Relaxed structures from a DFT study of SiMe3Cl adsorbed on bare tetragonal SrTiO3(001), TiO2-ended

They can include metastable forms and reference structures, such as a clean host or a free molecule. Learned potentials proposed many of the starting structures, and made any amorphous part.

A slab (C3ClH9O64SiSr16Ti24), relaxed in r2SCAN+rVV10 with the first 40 atoms held:
118
Lattice="11.0046 0 0 0 11.0046 0 0 0 29" pbc="T T F"
O 1.368 1.44 5.019
O 4.113 1.425 5.011
O 6.871 1.44 5.019
O 9.615 1.425 5.011
O 1.376 4.192 5.007
O 4.133 4.176 5
O 6.878 4.192 5.007
O 9.636 4.176 5
O 1.368 6.943 5.019
O 4.113 6.928 5.011
O 6.871 6.943 5.019
O 9.615 6.928 5.011
O 1.376 9.694 5.007
O 4.133 9.679 5
O 6.878 9.694 5.007
O 9.636 9.679 5
Ti 2.747 2.672 5.094
Ti 8.249 2.672 5.094
Ti 5.495 5.42 5.092
Ti 10.997 5.42 5.092
Ti 2.747 8.175 5.094
Ti 8.249 8.175 5.094
Ti 5.495 10.922 5.092
Ti 10.997 10.922 5.092
Sr -0.001 2.709 6.84
Sr 5.502 2.709 6.84
Sr 2.739 5.46 6.839
Sr 8.241 5.46 6.839
Sr -0.001 8.211 6.84
Sr 5.502 8.211 6.84
Sr 2.739 10.963 6.839
Sr 8.241 10.963 6.839
O 5.492 0.015 6.94
O 10.994 0.015 6.94
O 2.755 2.787 6.94
O 8.258 2.787 6.94
O 5.492 5.518 6.94
O 10.994 5.518 6.94
O 2.755 8.29 6.94
O 8.258 8.29 6.94
O 1.492 1.289 8.892
O 7 1.287 8.878
O 4.249 1.525 8.899
O 9.749 1.532 8.886
Ti 2.745 2.674 8.922
Ti 8.246 2.668 8.891
O 1.252 4.045 8.899
O 6.759 4.04 8.9
O 4.008 4.283 8.906
O 9.507 4.283 8.916
Ti 5.479 5.424 8.892
Ti 10.979 5.426 8.89
O 1.497 6.794 8.877
O 7.001 6.791 8.88
O 4.249 7.033 8.889
O 9.751 7.035 8.888
Ti 2.747 8.172 8.891
Ti 8.247 8.176 8.89
O 1.253 9.545 8.906
O 6.758 9.539 8.889
O 4.004 9.782 8.907
O 9.505 9.785 8.909
Ti 5.475 10.926 8.892
Ti 10.98 10.929 8.896
O 0.018 5.544 10.847
O 5.522 5.53 10.848
O 2.762 8.248 10.848
O 5.536 11.001 10.845
O 10.994 0.025 10.857
Sr 5.462 2.73 10.95
O 8.259 2.735 10.851
Sr 10.987 2.729 10.947
O 2.759 2.769 10.853
Sr 2.72 5.468 10.949
Sr 8.219 5.477 10.943
Sr 5.477 8.234 10.942
Sr 10.979 8.241 10.942
O 8.26 8.256 10.852
Sr 8.218 10.978 10.944
Sr 2.716 10.996 10.952
O 4.173 1.35 12.734
Ti 8.17 2.739 12.691
O 9.687 4.127 12.748
Ti 5.423 5.494 12.692
Ti 10.924 5.512 12.685
Ti 2.681 8.241 12.688
Ti 8.167 8.241 12.697
Ti 5.423 10.997 12.689
Ti 10.915 10.988 12.709
O 1.413 1.398 12.764
O 6.92 1.381 12.794
O 9.674 1.371 12.83
Ti 2.659 2.75 12.757
O 1.424 4.133 12.777
O 4.192 4.126 12.759
O 6.936 4.129 12.783
O 1.42 6.889 12.795
O 4.169 6.868 12.787
O 6.923 6.884 12.792
O 9.672 6.873 12.796
O 1.438 9.636 12.767
O 4.186 9.618 12.783
O 6.941 9.629 12.79
O 9.688 9.623 12.789
H 10.684 3.174 14.656
H 1.388 10.952 14.843
H 10.664 0.219 15.26
Cl 2.925 2.601 15.442
C 0.692 0.243 15.633
C 10.81 3.196 15.741
H 0.085 4.208 16.044
H 9.846 2.957 16.201
Si 1.073 1.96 16.26
H 0.758 10.496 16.423
C 1.383 1.962 18.092
H 2.192 1.28 18.359
H 1.645 2.959 18.449
H 0.482 1.638 18.621

A slab (C3ClH9O64SiSr16Ti24), relaxed in r2SCAN+rVV10 with the first 40 atoms held:
118
Lattice="11.0046 0 0 0 11.0046 0 0 0 29" pbc="T T F"
O 1.368 1.44 5.019
O 4.113 1.425 5.011
O 6.871 1.44 5.019
O 9.615 1.425 5.011
O 1.376 4.192 5.007
O 4.133 4.176 5
O 6.878 4.192 5.007
O 9.636 4.176 5
O 1.368 6.943 5.019
O 4.113 6.928 5.011
O 6.871 6.943 5.019
O 9.615 6.928 5.011
O 1.376 9.694 5.007
O 4.133 9.679 5
O 6.878 9.694 5.007
O 9.636 9.679 5
Ti 2.747 2.672 5.094
Ti 8.249 2.672 5.094
Ti 5.495 5.42 5.092
Ti 10.997 5.42 5.092
Ti 2.747 8.175 5.094
Ti 8.249 8.175 5.094
Ti 5.495 10.922 5.092
Ti 10.997 10.922 5.092
Sr -0.001 2.709 6.84
Sr 5.502 2.709 6.84
Sr 2.739 5.46 6.839
Sr 8.241 5.46 6.839
Sr -0.001 8.211 6.84
Sr 5.502 8.211 6.84
Sr 2.739 10.963 6.839
Sr 8.241 10.963 6.839
O 5.492 0.015 6.94
O 10.994 0.015 6.94
O 2.755 2.787 6.94
O 8.258 2.787 6.94
O 5.492 5.518 6.94
O 10.994 5.518 6.94
O 2.755 8.29 6.94
O 8.258 8.29 6.94
O 1.493 1.286 8.877
O 7 1.289 8.883
O 4.25 1.525 8.896
O 9.75 1.532 8.894
Ti 2.744 2.67 8.923
Ti 8.248 2.67 8.893
O 1.252 4.044 8.904
O 6.757 4.042 8.898
O 4.007 4.281 8.919
O 9.505 4.283 8.907
Ti 5.479 5.424 8.893
Ti 10.977 5.425 8.892
O 1.495 6.792 8.884
O 7.002 6.792 8.873
O 4.247 7.034 8.887
O 9.751 7.035 8.889
Ti 2.747 8.172 8.892
Ti 8.245 8.176 8.891
O 1.253 9.542 8.898
O 6.758 9.542 8.89
O 4.004 9.783 8.912
O 9.508 9.786 8.915
Ti 5.475 10.928 8.893
Ti 10.984 10.928 8.889
O 5.531 0.004 10.848
O 5.534 5.548 10.842
O 0.022 0.028 10.851
O 2.744 2.736 10.857
Sr 5.463 2.73 10.95
O 8.261 2.757 10.852
Sr 2.716 5.466 10.949
Sr 8.22 5.48 10.942
O 11.003 5.531 10.851
Sr 5.476 8.239 10.943
Sr 10.98 8.233 10.94
O 2.758 8.253 10.851
O 8.255 8.253 10.85
Sr 8.217 10.983 10.945
Sr 10.988 2.734 10.952
Sr 2.722 10.996 10.955
Ti 8.172 2.744 12.694
O 4.191 4.134 12.719
Ti 5.427 5.498 12.685
Ti 10.919 5.504 12.694
Ti 2.679 8.237 12.692
Ti 8.168 8.242 12.696
Ti 5.424 10.999 12.693
Ti 10.921 10.985 12.686
O 1.419 1.389 12.827
O 4.174 1.351 12.753
O 6.922 1.386 12.793
O 9.672 1.364 12.785
Ti 2.661 2.751 12.764
O 1.422 4.131 12.755
O 6.933 4.135 12.78
O 9.689 4.12 12.791
O 1.417 6.886 12.793
O 4.167 6.871 12.787
O 6.923 6.889 12.794
O 9.669 6.871 12.795
O 1.432 9.636 12.777
O 4.184 9.622 12.784
O 6.941 9.633 12.789
O 9.69 9.622 12.773
H 10.901 2.326 14.753
H 2.23 10.892 14.768
Cl 3.055 2.981 15.411
C 10.987 2.255 15.84
C 2.125 10.974 15.852
H 10.22 1.562 16.199
H 1.366 10.256 16.179
H 10.772 3.239 16.263
H 3.076 10.685 16.308
Si 1.666 1.689 16.365
C 1.951 1.966 18.182
H 2.975 1.719 18.465
H 1.758 3.003 18.462
H 1.279 1.329 18.764

A slab (C3ClH9O64SiSr16Ti24), relaxed in r2SCAN+rVV10 with the first 40 atoms held:
118
Lattice="11.0046 0 0 0 11.0046 0 0 0 29" pbc="T T F"
O 1.368 1.44 5.019
O 4.113 1.425 5.011
O 6.871 1.44 5.019
O 9.615 1.425 5.011
O 1.376 4.192 5.007
O 4.133 4.176 5
O 6.878 4.192 5.007
O 9.636 4.176 5
O 1.368 6.943 5.019
O 4.113 6.928 5.011
O 6.871 6.943 5.019
O 9.615 6.928 5.011
O 1.376 9.694 5.007
O 4.133 9.679 5
O 6.878 9.694 5.007
O 9.636 9.679 5
Ti 2.747 2.672 5.094
Ti 8.249 2.672 5.094
Ti 5.495 5.42 5.092
Ti 10.997 5.42 5.092
Ti 2.747 8.175 5.094
Ti 8.249 8.175 5.094
Ti 5.495 10.922 5.092
Ti 10.997 10.922 5.092
Sr -0.001 2.709 6.84
Sr 5.502 2.709 6.84
Sr 2.739 5.46 6.839
Sr 8.241 5.46 6.839
Sr -0.001 8.211 6.84
Sr 5.502 8.211 6.84
Sr 2.739 10.963 6.839
Sr 8.241 10.963 6.839
O 5.492 0.015 6.94
O 10.994 0.015 6.94
O 2.755 2.787 6.94
O 8.258 2.787 6.94
O 5.492 5.518 6.94
O 10.994 5.518 6.94
O 2.755 8.29 6.94
O 8.258 8.29 6.94
O 1.499 1.292 8.886
O 6.998 1.29 8.884
O 4.25 1.531 8.891
O 9.749 1.533 8.886
Ti 2.748 2.671 8.893
Ti 8.248 2.67 8.889
O 1.253 4.041 8.901
O 6.757 4.041 8.902
O 4.005 4.284 8.902
O 9.505 4.284 8.908
Ti 5.476 5.427 8.891
Ti 10.98 5.423 8.892
O 1.496 6.79 8.877
O 6.999 6.791 8.878
O 4.251 7.032 8.882
O 9.748 7.033 8.894
Ti 2.743 8.172 8.892
Ti 8.249 8.175 8.891
O 1.257 9.542 8.911
O 6.755 9.543 8.896
O 4.005 9.784 8.91
O 9.504 9.781 8.916
Ti 5.477 10.925 8.893
Ti 10.979 10.929 8.923
O 2.772 2.768 10.846
O 2.775 8.23 10.844
O 0.002 0.036 10.857
O 5.518 0.018 10.852
Sr 5.474 2.731 10.944
O 8.268 2.75 10.85
O 0.014 5.53 10.851
Sr 2.717 5.477 10.944
O 5.513 5.528 10.851
Sr 8.221 5.483 10.941
Sr 5.475 8.234 10.941
O 8.242 8.248 10.852
Sr 2.704 10.981 10.95
Sr 10.982 2.717 10.953
Sr 10.977 8.246 10.95
Sr 8.229 10.98 10.953
Ti 2.675 2.74 12.692
Ti 8.169 2.755 12.688
Ti 5.418 5.499 12.695
Ti 10.932 5.502 12.691
Ti 2.675 8.24 12.688
Ti 8.168 8.236 12.696
O 1.436 9.619 12.729
O 9.678 9.624 12.745
Ti 5.422 10.995 12.693
O 1.427 1.397 12.756
O 4.171 1.366 12.792
O 6.924 1.387 12.784
O 9.673 1.364 12.823
O 1.431 4.132 12.788
O 4.191 4.123 12.779
O 6.938 4.133 12.783
O 9.688 4.121 12.77
O 1.419 6.883 12.791
O 4.171 6.867 12.795
O 6.92 6.884 12.797
O 9.669 6.87 12.793
O 4.184 9.622 12.772
O 6.937 9.636 12.801
Ti 10.914 10.988 12.763
H 10.656 2.888 14.699
H 8.189 0.588 14.821
Cl 0.282 10.751 15.414
C 10.615 2.834 15.789
C 8.296 0.73 15.899
H 9.945 3.622 16.148
H 7.599 1.513 16.214
H 0.61 3.041 16.18
Si 10.035 1.173 16.365
H 7.998 10.807 16.392
C 10.345 0.924 18.181
H 0.387 1.103 18.433
H 10.086 10.916 18.495
H 9.736 1.622 18.762

A slab (C3ClH9O64SiSr16Ti24), relaxed in r2SCAN+rVV10 with the first 40 atoms held:
118
Lattice="11.0046 0 0 0 11.0046 0 0 0 29" pbc="T T F"
O 1.368 1.44 5.019
O 4.113 1.425 5.011
O 6.871 1.44 5.019
O 9.615 1.425 5.011
O 1.376 4.192 5.007
O 4.133 4.176 5
O 6.878 4.192 5.007
O 9.636 4.176 5
O 1.368 6.943 5.019
O 4.113 6.928 5.011
O 6.871 6.943 5.019
O 9.615 6.928 5.011
O 1.376 9.694 5.007
O 4.133 9.679 5
O 6.878 9.694 5.007
O 9.636 9.679 5
Ti 2.747 2.672 5.094
Ti 8.249 2.672 5.094
Ti 5.495 5.42 5.092
Ti 10.997 5.42 5.092
Ti 2.747 8.175 5.094
Ti 8.249 8.175 5.094
Ti 5.495 10.922 5.092
Ti 10.997 10.922 5.092
Sr -0.001 2.709 6.84
Sr 5.502 2.709 6.84
Sr 2.739 5.46 6.839
Sr 8.241 5.46 6.839
Sr -0.001 8.211 6.84
Sr 5.502 8.211 6.84
Sr 2.739 10.963 6.839
Sr 8.241 10.963 6.839
O 5.492 0.015 6.94
O 10.994 0.015 6.94
O 2.755 2.787 6.94
O 8.258 2.787 6.94
O 5.492 5.518 6.94
O 10.994 5.518 6.94
O 2.755 8.29 6.94
O 8.258 8.29 6.94
O 1.493 1.286 8.878
O 7 1.288 8.881
O 4.25 1.525 8.898
O 9.75 1.532 8.893
Ti 2.744 2.671 8.923
Ti 8.248 2.67 8.893
O 1.252 4.044 8.902
O 6.758 4.041 8.898
O 4.008 4.281 8.918
O 9.506 4.283 8.909
Ti 5.479 5.424 8.893
Ti 10.978 5.426 8.891
O 1.496 6.793 8.882
O 7.002 6.792 8.873
O 4.248 7.034 8.888
O 9.751 7.035 8.889
Ti 2.747 8.172 8.892
Ti 8.245 8.176 8.891
O 1.253 9.542 8.899
O 6.759 9.541 8.889
O 4.004 9.783 8.911
O 9.508 9.786 8.915
Ti 5.475 10.927 8.893
Ti 10.984 10.928 8.889
O 5.535 0.001 10.847
O 0.005 5.534 10.85
O 5.534 5.546 10.843
O 0.019 0.03 10.852
O 2.743 2.741 10.857
Sr 5.463 2.73 10.949
O 8.259 2.752 10.852
Sr 8.22 5.48 10.943
Sr 5.476 8.238 10.943
Sr 10.98 8.234 10.94
O 2.758 8.253 10.851
O 8.255 8.253 10.85
Sr 8.218 10.982 10.945
Sr 10.988 2.733 10.95
Sr 2.717 5.467 10.95
Sr 2.722 10.996 10.956
O 4.174 1.351 12.742
Ti 8.171 2.743 12.694
O 4.193 4.132 12.722
Ti 5.427 5.498 12.686
Ti 10.921 5.505 12.692
Ti 2.679 8.239 12.692
Ti 8.169 8.242 12.696
Ti 5.425 10.998 12.692
Ti 10.921 10.986 12.689
O 1.417 1.392 12.823
O 6.922 1.385 12.794
O 9.673 1.365 12.794
Ti 2.662 2.75 12.764
O 1.423 4.132 12.764
O 6.935 4.133 12.781
O 9.689 4.122 12.779
O 1.418 6.888 12.794
O 4.168 6.87 12.786
O 6.923 6.888 12.795
O 9.67 6.871 12.795
O 1.435 9.638 12.778
O 4.185 9.621 12.784
O 6.942 9.632 12.789
O 9.691 9.622 12.774
H 10.849 2.581 14.661
H 1.935 10.945 14.863
Cl 3.077 2.908 15.414
C 10.922 2.616 15.749
C 1.72 0.069 15.927
H 10.857 3.661 16.064
H 10.062 2.085 16.168
H 0.823 10.497 16.173
Si 1.492 1.858 16.359
H 2.553 10.647 16.489
C 1.754 2.171 18.173
H 1.692 3.235 18.405
H 2.727 1.805 18.504
H 0.986 1.654 18.755

A slab (C3ClH9O64SiSr16Ti24), relaxed in r2SCAN+rVV10 with the first 40 atoms held:
118
Lattice="11.0046 0 0 0 11.0046 0 0 0 29" pbc="T T F"
O 1.368 1.44 5.019
O 4.113 1.425 5.011
O 6.871 1.44 5.019
O 9.615 1.425 5.011
O 1.376 4.192 5.007
O 4.133 4.176 5
O 6.878 4.192 5.007
O 9.636 4.176 5
O 1.368 6.943 5.019
O 4.113 6.928 5.011
O 6.871 6.943 5.019
O 9.615 6.928 5.011
O 1.376 9.694 5.007
O 4.133 9.679 5
O 6.878 9.694 5.007
O 9.636 9.679 5
Ti 2.747 2.672 5.094
Ti 8.249 2.672 5.094
Ti 5.495 5.42 5.092
Ti 10.997 5.42 5.092
Ti 2.747 8.175 5.094
Ti 8.249 8.175 5.094
Ti 5.495 10.922 5.092
Ti 10.997 10.922 5.092
Sr -0.001 2.709 6.84
Sr 5.502 2.709 6.84
Sr 2.739 5.46 6.839
Sr 8.241 5.46 6.839
Sr -0.001 8.211 6.84
Sr 5.502 8.211 6.84
Sr 2.739 10.963 6.839
Sr 8.241 10.963 6.839
O 5.492 0.015 6.94
O 10.994 0.015 6.94
O 2.755 2.787 6.94
O 8.258 2.787 6.94
O 5.492 5.518 6.94
O 10.994 5.518 6.94
O 2.755 8.29 6.94
O 8.258 8.29 6.94
O 1.496 1.29 8.897
O 7 1.289 8.886
O 4.25 1.53 8.892
O 9.75 1.532 8.894
Ti 2.749 2.671 8.904
Ti 8.249 2.671 8.892
O 1.251 4.042 8.9
O 6.756 4.041 8.898
O 4.004 4.286 8.897
O 9.503 4.284 8.902
Ti 5.476 5.423 8.892
Ti 10.979 5.422 8.892
O 1.496 6.79 8.884
O 7 6.792 8.887
O 4.249 7.034 8.888
O 9.75 7.035 8.892
Ti 2.745 8.172 8.893
Ti 8.25 8.175 8.892
O 1.254 9.541 8.9
O 6.756 9.541 8.894
O 4.004 9.784 8.908
O 9.503 9.784 8.903
Ti 5.477 10.925 8.893
Ti 10.98 10.925 8.905
O 5.523 0.012 10.848
O 2.781 2.776 10.848
O 5.51 5.521 10.85
O 2.764 8.248 10.848
O 11.002 0.004 10.855
O 8.264 2.762 10.851
O 0.002 5.522 10.851
Sr 2.718 5.475 10.945
Sr 8.219 5.48 10.942
Sr 5.477 8.231 10.942
Sr 10.981 8.239 10.949
O 8.263 8.262 10.852
Sr 8.224 10.982 10.947
Sr 5.473 2.728 10.95
Sr 10.984 2.724 10.951
Sr 2.714 10.983 10.953
O 1.422 1.395 12.733
Ti 2.671 2.746 12.713
Ti 8.172 2.747 12.693
Ti 5.421 5.492 12.695
Ti 10.921 5.5 12.692
Ti 2.679 8.236 12.693
Ti 8.17 8.238 12.697
Ti 5.428 10.989 12.693
Ti 10.912 10.988 12.722
O 4.173 1.355 12.774
O 6.923 1.389 12.786
O 9.669 1.368 12.786
O 1.43 4.135 12.776
O 4.191 4.123 12.782
O 6.936 4.137 12.78
O 9.691 4.121 12.794
O 1.417 6.886 12.786
O 4.168 6.867 12.788
O 6.92 6.889 12.783
O 9.668 6.871 12.789
O 1.442 9.629 12.769
O 4.19 9.619 12.775
O 6.94 9.636 12.784
O 9.689 9.623 12.789
H 3.199 1.847 14.901
H 1.012 10.659 14.852
H 10.73 0.938 14.968
H 1.903 3.124 15.01
C 0.387 0.258 15.521
C 2.563 2.445 15.566
H 10.773 10.586 16.112
H 3.221 3.057 16.185
Si 1.514 1.291 16.588
H 10.867 2.915 17.409
Cl 2.811 10.987 17.548
C 0.557 2.215 17.881
H 10.983 1.533 18.506
H 1.223 2.786 18.531

A slab (C3ClH9O64SiSr16Ti24), relaxed in r2SCAN+rVV10 with the first 40 atoms held:
118
Lattice="11.0046 0 0 0 11.0046 0 0 0 29" pbc="T T F"
O 1.368 1.44 5.019
O 4.113 1.425 5.011
O 6.871 1.44 5.019
O 9.615 1.425 5.011
O 1.376 4.192 5.007
O 4.133 4.176 5
O 6.878 4.192 5.007
O 9.636 4.176 5
O 1.368 6.943 5.019
O 4.113 6.928 5.011
O 6.871 6.943 5.019
O 9.615 6.928 5.011
O 1.376 9.694 5.007
O 4.133 9.679 5
O 6.878 9.694 5.007
O 9.636 9.679 5
Ti 2.747 2.672 5.094
Ti 8.249 2.672 5.094
Ti 5.495 5.42 5.092
Ti 10.997 5.42 5.092
Ti 2.747 8.175 5.094
Ti 8.249 8.175 5.094
Ti 5.495 10.922 5.092
Ti 10.997 10.922 5.092
Sr -0.001 2.709 6.84
Sr 5.502 2.709 6.84
Sr 2.739 5.46 6.839
Sr 8.241 5.46 6.839
Sr -0.001 8.211 6.84
Sr 5.502 8.211 6.84
Sr 2.739 10.963 6.839
Sr 8.241 10.963 6.839
O 5.492 0.015 6.94
O 10.994 0.015 6.94
O 2.755 2.787 6.94
O 8.258 2.787 6.94
O 5.492 5.518 6.94
O 10.994 5.518 6.94
O 2.755 8.29 6.94
O 8.258 8.29 6.94
O 4.23 1.52 8.818
O 9.738 7.008 8.816
O 1.471 1.311 8.9
O 6.986 1.308 8.886
O 9.73 1.504 8.873
Ti 2.761 2.659 8.91
Ti 8.242 2.67 8.883
O 6.777 4.058 8.922
O 4.021 4.263 8.919
O 9.532 4.256 8.897
Ti 5.475 5.427 8.889
Ti 10.976 5.443 8.882
O 1.473 6.811 8.877
O 6.977 6.808 8.859
O 4.222 7.005 8.876
Ti 2.754 8.19 8.883
Ti 8.246 8.172 8.883
O 1.272 9.562 8.909
O 4.012 9.749 8.921
O 9.528 9.756 8.903
Ti 10.983 10.932 8.887
O 1.284 4.065 8.985
O 6.787 9.563 9.002
Ti 5.462 10.954 8.998
O 10.98 0.021 10.847
O 8.294 2.751 10.843
O 5.519 5.574 10.839
O 10.927 5.612 10.841
O 8.37 8.121 10.836
O 5.38 0.154 10.864
O 2.887 2.63 10.889
Sr 10.953 2.712 10.904
Sr 8.199 5.437 10.893
Sr 2.725 5.494 10.892
O 2.746 8.226 10.853
Sr 5.463 8.229 10.917
Sr 11 8.243 10.896
Sr 8.218 10.985 10.887
Sr 5.48 2.705 10.977
Sr 2.748 10.963 10.978
O 6.912 9.601 12.485
O 1.381 4.156 12.613
O 1.398 1.402 12.734
O 6.903 1.381 12.714
Ti 8.165 2.711 12.688
Ti 2.592 2.786 12.728
O 6.915 4.124 12.749
O 4.162 4.166 12.704
Ti 5.418 5.498 12.681
Ti 10.908 5.492 12.667
Ti 8.261 8.139 12.665
Ti 2.666 8.22 12.698
O 4.175 9.665 12.724
Ti 10.902 10.978 12.687
O 9.663 1.384 12.809
O 9.675 4.154 12.769
O 1.42 6.88 12.794
O 4.174 6.899 12.807
O 6.935 6.896 12.795
O 1.411 9.636 12.771
O 9.641 9.643 12.76
O 9.678 6.906 12.874
Ti 5.613 10.778 12.949
O 4.113 1.468 13.378
H 2.766 4.133 14.898
Si 3.888 1.752 15.004
H 1.499 2.871 14.969
C 2.538 3.113 15.217
Cl 6.078 10.484 15.192
H 3.238 10.391 15.295
H 6.295 2.221 15.359
H 5.301 3.654 15.672
C 5.364 2.57 15.801
C 3.083 0.301 15.865
H 2.007 0.471 15.958
H 2.562 3.137 16.312
H 3.494 0.141 16.863
H 5.404 2.357 16.871

A slab (C3ClH9O64SiSr16Ti24), relaxed in r2SCAN+rVV10 with the first 40 atoms held:
118
Lattice="11.0046 0 0 0 11.0046 0 0 0 29" pbc="T T F"
O 1.368 1.44 5.019
O 4.113 1.425 5.011
O 6.871 1.44 5.019
O 9.615 1.425 5.011
O 1.376 4.192 5.007
O 4.133 4.176 5
O 6.878 4.192 5.007
O 9.636 4.176 5
O 1.368 6.943 5.019
O 4.113 6.928 5.011
O 6.871 6.943 5.019
O 9.615 6.928 5.011
O 1.376 9.694 5.007
O 4.133 9.679 5
O 6.878 9.694 5.007
O 9.636 9.679 5
Ti 2.747 2.672 5.094
Ti 8.249 2.672 5.094
Ti 5.495 5.42 5.092
Ti 10.997 5.42 5.092
Ti 2.747 8.175 5.094
Ti 8.249 8.175 5.094
Ti 5.495 10.922 5.092
Ti 10.997 10.922 5.092
Sr -0.001 2.709 6.84
Sr 5.502 2.709 6.84
Sr 2.739 5.46 6.839
Sr 8.241 5.46 6.839
Sr -0.001 8.211 6.84
Sr 5.502 8.211 6.84
Sr 2.739 10.963 6.839
Sr 8.241 10.963 6.839
O 5.492 0.015 6.94
O 10.994 0.015 6.94
O 2.755 2.787 6.94
O 8.258 2.787 6.94
O 5.492 5.518 6.94
O 10.994 5.518 6.94
O 2.755 8.29 6.94
O 8.258 8.29 6.94
O 9.755 1.527 8.834
O 1.483 1.302 8.9
O 6.999 1.304 8.893
O 4.229 1.52 8.882
Ti 2.739 2.674 8.886
Ti 8.27 2.661 8.909
O 1.266 4.057 8.906
O 4.02 4.271 8.891
O 9.517 4.274 8.911
Ti 5.482 5.421 8.89
Ti 10.973 5.447 8.88
O 1.477 6.809 8.87
O 6.987 6.787 8.862
O 4.231 7.019 8.876
O 9.741 7.016 8.872
Ti 2.767 8.182 8.883
Ti 8.222 8.184 8.886
O 6.783 9.534 8.906
O 3.998 9.754 8.905
O 9.52 9.77 8.925
Ti 10.971 10.934 8.893
O 6.776 4.048 8.974
O 1.252 9.57 8.962
Ti 5.474 10.944 8.973
O 5.5 0.012 10.819
O 2.768 2.787 10.841
O 0.01 5.547 10.848
O 5.464 5.581 10.846
O 8.265 8.192 10.842
O 10.901 0.138 10.88
Sr 5.46 2.671 10.943
O 8.406 2.663 10.886
Sr 11.003 2.755 10.92
Sr 2.704 5.462 10.896
Sr 8.225 5.489 10.906
O 2.754 8.21 10.855
Sr 10.968 8.197 10.9
Sr 5.478 8.292 10.944
Sr 2.789 10.987 10.941
Sr 8.155 10.955 10.94
O 1.41 1.398 12.738
O 4.155 1.379 12.73
O 6.947 1.392 12.697
Ti 2.668 2.744 12.686
Ti 8.108 2.783 12.728
O 6.907 4.133 12.672
Ti 5.411 5.509 12.671
Ti 10.913 5.5 12.693
Ti 2.724 8.171 12.682
Ti 8.152 8.236 12.69
O 4.136 9.641 12.725
O 6.917 9.597 12.708
O 9.661 9.646 12.722
O 1.391 9.655 12.732
Ti 0.025 10.873 12.679
O 1.435 4.145 12.767
O 4.188 4.147 12.782
O 9.691 4.123 12.759
O 1.414 6.908 12.806
O 4.149 6.904 12.813
O 6.912 6.86 12.802
O 9.676 6.871 12.806
Ti 5.367 10.989 12.985
O 9.73 1.376 13.321
Si 9.671 1.587 14.973
H 8.33 3.771 15.01
H 7.238 2.335 15.087
H 0.486 3.253 15.053
Cl 5.55 0.024 15.259
C 8.223 2.735 15.354
H 8.428 10.517 15.421
H 1.075 1.665 15.548
C 0.232 2.357 15.623
H 10.17 10.222 15.562
C 9.371 10.94 15.776
H 8.207 2.806 16.446
H 0.121 2.629 16.676
H 9.314 0.037 16.863
